Calculated properties

formula, symmetry, system, theory, remark, energy of formation [eV]
Mg4Pd3, R-3, "neutral Mg vacancy (next to 2 Mg and 6 Pd), 28-atom cell, Pd-rich", vdW-DF-cx, doubtful: it includes the strain energy of another functional's geometry, -0.8
In4Ga2P3Sb3, C2, "neutral P-on-In antisite (site 2 of 2), 24-atom cell, from the pure elements", BLYP, doubtful: it includes the strain energy of another functional's geometry, 1.6
Zr-Co-Pd-Al compound Zr3Co2PdAl3, P31m, "neutral Al_Zr center, 27-site supercell, all Δμ = 0 relative to the elemental phases", DFT (r2SCAN), -, 1.3
Tl2SeCl2Br4, I4/m, "neutral V_Se center, 36-site supercell, all Δμ = 0 relative to the elemental phases", DFT-PBEsol, doubtful: the cell's symmetry or starting geometry may have kept it from a lower structure, 3.2
strontium magnesium titanium oxide (SrMg2Ti2O7), Imm2, "neutral O_i center, 24-site supercell, all Δμ = 0 relative to the elemental phases", r²SCAN+D3(BJ), doubtful: it includes the strain energy of another functional's geometry, 1.3
NaAg3HfS4, P-43m, "neutral Na vacancy, 36-atom cell, from the pure elements", DFT (r2SCAN), -, 3.1
Al3P2As, P-4m2, "neutral V_Al center (site 1 of 4), 48-site supercell, all Δμ = 0 relative to the elemental phases", DFT-PBEsol, -, 5.0
Na2TlSbI6, R3, "neutral V_Na center (site 1 of 2), 30-site supercell, all Δμ = 0 relative to the elemental phases", hybrid DFT (HSE06), doubtful: it includes the strain energy of another functional's geometry, 3.5
Mg-Sc-Au compound MgSc3Au2, P4/mmm, "neutral Au_Sc center (14-fold site), 54-site supercell, all Δμ = 0 relative to the elemental phases", hybrid DFT (HSE06), doubtful: it includes the strain energy of another functional's geometry, 0.3
MgCd4Se2Te3, Cm, "neutral V_Cd center (next to 3 Se and 1 Te), 30-site supercell, all Δμ = 0 relative to the elemental phases", AM05, doubtful: it includes the strain energy of another functional's geometry, 3.2
TaNbP2, Pc, "neutral Nb vacancy (site 2 of 2), 32-atom cell, from the pure elements", DFT-PBEsol, -, 4.9
sodium magnesium zirconium selenide (Na2MgZrSe4), P2/m, "neutral V_Zr center, 32-site supercell, all Δμ = 0 relative to the elemental phases", DFT-PBEsol, doubtful, 7.7